Compound  Symmetry  System  Method  Remark  Result
wurtzite gallium mononitride  P6<sub>3</sub>mc  complex formed by a Ge-for-Ga substitution and a vacant Ga site, charge +1, spin 3/2, about C1 symmetry, nucleus: Ga with 4 N at 1.93 to 1.94 Å, 3.89 Å from the atom with the most spin, mean of 3 alike  PBEsol on HSE06 geometries  the ground state is unsure; the isotropic part lacks core polarization  Fermi contact term for ⁶⁹Ga -29.3 MHz; anisotropic part (A∥ − a<sub>iso</sub>)/2 of the ⁶⁹Ga hyperfine interaction -0.64 MHz
Ti(NH)I<sub>3</sub>(a) → TiNI<sub>3</sub>(a) + H(a) on TiN(100)-N/Ti  -  -  RPBE//rev-vdW-DF2  -  barrier height from the adsorbed reactant to the transition state 1.63 eV
perovskite-type SrTiO<sub>3</sub>/SrZrO<sub>3</sub> superlattice with (111) interfaces  -  alternating layers 1 and 1 cation planes thick, mechanically free  r2SCAN+rVV10  not checked against measurements  total energy relative to the perovskite end members (0.5 SrTiO<sub>3</sub> + 0.5 SrZrO<sub>3</sub>) 66.0 meV per formula unit
the reaction SiIOC(CH3)(CHC(CH3)(O))* → acac* + SiI* on Ni/Si-terminated NiSi(111)  -  acac: acetylacetonate  rev-vdW-DF2  this method missed its lab check; the barrier may be too low, as DFT didn't follow the whole path  barrier height from the adsorbed reactant to the transition state 0.53 eV
amorphous InGaZnO_x (In/Ga/Zn molar ratio 1/1/4)  -  O atom (bonded to 4 Zn; 3.58 Å from the defect) at interstitial H (charge -1; as a hydroxyl; nearest metals Zn at 2.5 Å, In at 2.5 Å, Zn at 2.6 Å, Zn at 2.6 Å and In at 2.7 Å)  LAK on r2SCAN geometries  such values missed their lab check; a learned potential made the glass; it may ionize in a larger cell; metals trap two of the electrons, and in HSE06 such forms are almost never as stable as charge +1; includes a lasting rearrangement of the glass  ¹⁷O quadrupole coupling C_Q (eQV_zz/h) 2.41 MHz
gaseous In(tBu)2⁻  -  singlet, anion of: bis(tert-butyl)indium  ωB97X-D3(BJ)  -  ZPVE 6.487 eV
otherwise clean Si(001)-2×1, with one P atom just under the site  -  reaction Cl* + H* → HCl(g) (recombinative desorption) at neighbouring atoms of two dimers in one row (Si-Cl and Si-H), 2.36 nm² cell  HSE06-D3(BJ)//r2SCAN+rVV10  not checked against measurements; its electronic state is in doubt  reaction energy including product desorption 2.91 eV
CrB-type vanadium monoboride  Cmcm  -  r²SCAN  not checked against measurements  V-d fraction of the projected DOS at the Fermi energy 93 %; percentage B s character of the projected density of states at the Fermi level 1 %; percentage B p character of the projected density of states at the Fermi level 6 %
saddle-point configuration for an inward N hop at the Cu(100) surface  -  1.7 N atoms per nm², between the lowest-energy surface and subsurface (depth ≤ 2.15 Å) sites  rev-vdW-DF2  -  largest host-lattice atomic displacement u<sub>max</sub> 0.78 Å; lattice distortion energy of the host 0.77 eV
TaC  Fm-3m  interstitial F, F takes a site of C and pushes that atom out, under 1 bar of F2, if no compound forms  r2SCAN+rVV10 on rescaled r2SCAN geometries  not checked against measurements  base-10 logarithm of the solid solubility of fluorine at 100 °C in atoms per matrix atom -38.1; base-10 logarithm of the solid solubility of fluorine at 400 °C in atoms per matrix atom -22.5; base-10 logarithm of the solid solubility of fluorine at 800 °C in atoms per matrix atom -15.2
hexagonal titanium monosulphide  P-6m2  relaxed using the r2SCAN functional  LAK  -  resistivity–mean free path product for transport along a, constant-λ approximation 93.0 ×10⁻¹⁶ Ω m²; (ρ₀λ)_c, constant mean free path 91.9 ×10⁻¹⁶ Ω m²; resistivity-mean free path product ρλ in the constant-λ approximation (from the orientationally averaged conductivity) 92.6 ×10⁻¹⁶ Ω m²
diamond cubic elemental silicon  Fd-3m  interstitial Zn atom, charge +1, spin 1/2, about Td symmetry, nucleus: Zn with 10 Si at 2.47 to 2.77 Å, part of the defect and with the most spin  DD-PBE0 on HSE06 geometries  probably depends on the cell's size; the isotropic part lacks core polarization  ⁶⁷Zn Fermi contact parameter a 676 MHz; b(⁶⁷Zn) (hyperfine convention A∥ = a + 2b) 0.00 MHz
bare Rh(111)  -  C atom (in C2H5Zn; bonded to 2 H, C and Zn) of the adsorbed product of the step ZnEt2 → ZnEt* + Et*, coverage 1.01 per nm²  r2SCAN ΔSCF on r2SCAN+rVV10 geometries  its lab check passed, but had no case like this; the product may have lower forms  C 1s binding energy (referenced to the Fermi level, calibrated to one measured line) 282.90 eV
(10-10)-plane 180° domain wall of wz-AlP  -  zigzag inversion domain boundary of IDB* type, (0001) biaxial strain of -3%  r2SCAN+rVV10  -  mean Al bond length inside a domain 2.335 Å; d<sub>mean</sub>(Al) at the domain wall 2.324 Å; avg. Al bond length, DW migration TS 2.306 Å
amorphous InGaZnO_x (In/Ga/Zn molar ratio 2/1/2)  -  O atom (neighbours Zn at 2.00 Å (which has 4 O), Zn at 2.02 Å (4 O), In at 2.18 Å (5 O), In at 2.25 Å (6 O); 2.7 Å from the defect) at an O vacancy (charge 0; the missing O was bonded to 2 Ga and 1 Zn; nearest metals Ga at 1.4 Å, Ga at 1.7 Å, Zn at 2.0 Å, Zn at 3.0 Å and In at 3.2 Å), 1 eV broadening, energies calibrated against the measured ZnO peak  LAK with a full core hole on r2SCAN geometries  such values missed their lab check; a learned potential made the glass  oxygen K-edge XAS onset (0.25 Mb cross-section threshold) 531.86 eV; O K-edge XAS centroid (528–548 eV) 538.08 eV; oxygen K-edge absorption peak energy (1st of 2 peaks) 533.5 eV; O K-edge absorption peak energy (2nd of 2 peaks) 537.9 eV
isolated system of one neutral chromium atom and one neutral antimony atom  -  collision: head-on, energy: CM frame, electronic state: lowest found  scalar-relativistic ωB97M-V  not checked against measurements  minimum internuclear distance at a collision energy of 1000 eV 0.613 Å; minimum internuclear distance at a collision energy of 3000 eV 0.433 Å